Simulation summary

CuNbO₃ (space group #12) was studied in r2SCAN meta-GGA, where its compression modulus equals 52 GPa.
Within r2SCAN+rVV10, ordered In₀.₂Ga₀.₈Sb (space group #44) is found to have a compression modulus of 53 GPa.
YCu2Si2 (space group I4/mmm) was studied in r2SCAN+rVV10, where its compression modulus equals 128 GPa.
Within r2SCAN+rVV10, Y2PdSe (space group R-3m) is found to have a compression modulus of 78 GPa.
BaMnGaF₇ (space group #15) was studied in r2SCAN+U, where its compression modulus equals 71 GPa.
HgSi₈S (space group #160) was studied in r2SCAN+rVV10, where its compression modulus equals 90 GPa.
Within r2SCAN meta-GGA, orthorhombic MgGeN2 (space group Pna21) is found to have a compression modulus of 162 GPa.
Within r2SCAN+rVV10, La₃Sn (space group #221) is found to have a compression modulus of 45 GPa.